Computed values

| Compound | Space group | Theory | Remark | Formation energy [eV per atom] |
|---|---|---|---|---|
| Cu2CdGeSe2Te2 | Fmm2 | rSCAN | doubtful: it includes the strain energy of another functional's geometry | -0.30 |
| TaNb2Mo5 | I4/mmm | DFT (LDA) | doubtful: it includes the strain energy of another functional's geometry | -0.11 |
| hafnium zirconium niobium nitride (HfZrNb2N4) | #156 | DFT (r2SCAN) | - | -1.56 |
| intermetallic La3YZn3Ga | #160 | rVV10 | doubtful: it includes the strain energy of another functional's geometry | -0.40 |